Computed values

Within TASK, the neutral Ge vacancy in Li2ZnGeO4 (Pmn2_1) (32 atoms/cell) is found to have a net μ_spin per cell of 3.994 μB and a largest single-site spin moment (m_max) of 0.767 μB.
A (100)-oriented surface of intermetallic UBi2 (P4/nmm) (slab thickness = 4.4 Å) was studied in LDA (remark: not the ground state), where its work function equals 4.70 eV.
A neutral Cu interstitial in NaSrCuF6 (sodium strontium copper fluoride) (P312) (27 atoms/cell) was studied in DD-r2SCANH, where its net μ_spin per cell equals 5 μB and its largest single-site spin moment (m_max) equals 1.169 μB.
Within r2SCAN, La3YNi4O10 (Pm) is found to have a G_VRH of 61.02 GPa, a Hill-averaged Young's modulus of 160.6 GPa, a mixing enthalpy with respect to P42/m La2Ni2O5 and P42/m Y2Ni2O5 of 7.572 meV per atom, a Poisson's ratio (Voigt–Reuss–Hill average) of 0.316, a longitudinal sound velocity vl (polycrystalline) of 5.890 km/s and a transverse acoustic velocity vT in polycrystalline form of 3.056 km/s.
Within HSE06, the neutral Ir vacancy (site 2 of 2) in intermetallic Ti6Ir7Al16 (Fm-3m) (29-atom supercell, elemental reference states) (remark: doubtful: it includes the strain energy of another functional's geometry) is found to have a formation energy E_f of 3.80 eV.
Within PET-OMAD-S (machine-learned potential), the neutral Ta vacancy (site 3 of 3) in Hf2Ta3Mo3C8 (hafnium tantalum molybdenum carbide) (P1) (32-atom supercell, elemental reference states) is found to have a formation energy E_f of 4.83 eV.
Within r2SCAN, a (11-20)-oriented surface of CaNiO3 (calcium nickel oxide) (R-3c) (slab thickness = 10.6 Å) is found to have a surface energy σ of 1.14 J/m2.
Within r2SCAN, intermetallic ZrSc3Ir6In4 (Pm) is found to have a ρ of 11.73 g/cm^3, an average nearest-neighbor distance ⟨dNN⟩ of 2.723 Å, a lattice parameter along the a axis of 7.728 Å, a cell length b of 4.548 Å, a cell length c of 7.873 Å and a conventional unit-cell parameter β of 109.9 deg.
A (100)-oriented surface of K5HBr4 (I4/mmm) (slab thickness = 9.2 Å) was studied in HSE06, where its theoretical direct band gap equals 4.025 eV.
Within SOGGA, a two-dimensional (2D) nanosheet of ZrTi2Sn2S10 (zirconium titanium tin sulfide) (C2/m) (2 ML) is found to have an ionisation energy of 6.30 eV.
A W-for-Cd substitution in B1 CdO (substituted fraction x = 1/16) was studied in PBEsol, where its density of electronic states g(E) within roughly 0.4 eV on either side of the Fermi level equals 0.190 states/eV per atom.
Within LDA, a (100)-oriented surface of Y2MnAsO8 (I-4m2) (slab thickness = 10.6 Å) is found to have an E_vac − E_CBM of 5.41 eV.
Within r2SCAN, the (101) surface of MoIr2 (I41/amd) (7.6 Å film) is found to have a work function of 4.84 eV.
Within HSE06, a Ga-for-Cu substitution (site 3 of 3) in intermetallic Pt2Cu5Zn (Pbam) (substituted fraction x = 1/20) is found to have a density of electronic states g(E) within roughly 0.4 eV on either side of the Fermi level of 0.165 states/eV per atom.
Within SevenNet-l3i5 (machine-learned potential), ordered Hg0.4Zn0.6Te (Cm) is found to have a K0 of 39 GPa.
Within r2SCAN+SOC, Sc2ZrGa9 (P4/mmm) is found to have a density of electronic states g(E) within roughly 0.4 eV on either side of the Fermi level of 0.339 states/eV per atom.
Within mBEEF, a (110)-oriented surface of intermetallic Ti3Cu2Ga (P4/mmm) (slab thickness = 7.9 Å) is found to have a density of electronic states g(E) within roughly 0.2 eV on either side of the Fermi level of 1.215 states/eV per atom.
A (110)-oriented surface of intermetallic TiPt2Cu (P4/mmm) (slab thickness = 6.8 Å) was studied in LDA (remark: doubtful: it includes the strain energy of another functional's geometry), where its surface energy σ equals 1.77 J/m2.
A (001)-oriented surface of HfVO4 (hafnium vanadium oxide) (P2_1/c) (slab thickness = 14.6 Å) was studied in r2SCAN, where its largest single-site spin moment (m_max) equals 1.536 μB.
A neutral S-on-Sb antisite in SbSBr (Pnma) (24 atoms/cell) was studied in r2SCANh (remark: doubtful), where its theoretical maximum gap around the Fermi energy equals 0.862 eV. Experimentally, undoped SbSBr (Pnma) has an optical gap of 2.2 eV (approximate, light absorption).
Within rVV10, the neutral Zr vacancy in intermetallic ZrNi4Ag (F-43m) (24 atoms/cell) is found to have a density of electronic states g(E) within roughly 0.4 eV on either side of the Fermi level of 1.098 states/eV per atom, a net μ_spin per cell of 0.000 μB and a largest single-site spin moment (m_max) of 0.000 μB.
Within r2SCAN, a neutral B interstitial in intermetallic Y3Cu2Ga7 (R-3m) (48 atoms/cell) is found to have a displacement d_max of the most displaced host atom of 0.633 Å.
intermetallic Sc5PtNi4 (P4/mmm) was studied in PBEsol, where its density of electronic states g(E) within roughly 0.4 eV on either side of the Fermi level equals 0.661 states/eV per atom.
Within PBEsol, K2Sc2As2O (I4/mmm) is found to have a density of electronic states g(E) within roughly 0.4 eV on either side of the Fermi level of 0.203 states/eV per atom.